{"formula": "gaseous AlH3(OMe2)", "case": "name: (dimethyl ether)trihydridoaluminium", "xc": "G0W0@ωB97X-D3(BJ)//ωB97X-D3(BJ)", "remark": "not checked against measurements", "vertical ionization energy from occupied level 8 (counted from the HOMO, degenerate levels as one) [eV]": 17.8, "vertical ionization energy from occupied level 9 (counted from the HOMO, degenerate levels as one) [eV]": 18.4, "vertical ionization energy from occupied level 10 (counted from the HOMO, degenerate levels as one) [eV]": 22.8, "vertical ionization energy from occupied level 11 (counted from the HOMO, degenerate levels as one) [eV]": 24.9, "vertical ionization energy from occupied level 12 (counted from the HOMO, degenerate levels as one) [eV]": 33.9}
{"formula": "gaseous AlMe2(NEtMe)", "case": "name: (ethylmethylamido)dimethylaluminium", "xc": "G0W0@ωB97X-D3(BJ)//ωB97X-D3(BJ)", "remark": "not checked against measurements", "vertical ionization energy from occupied level 8 (counted from the HOMO, degenerate levels as one) [eV]": 13.8, "vertical ionization energy from occupied level 9 (counted from the HOMO, degenerate levels as one) [eV]": 14.1, "vertical ionization energy from occupied level 10 (counted from the HOMO, degenerate levels as one) [eV]": 14.7, "vertical ionization energy from occupied level 11 (counted from the HOMO, degenerate levels as one) [eV]": 15.6, "vertical ionization energy from occupied level 12 (counted from the HOMO, degenerate levels as one) [eV]": 16.3, "vertical ionization energy from occupied level 13 (counted from the HOMO, degenerate levels as one) [eV]": 19.3}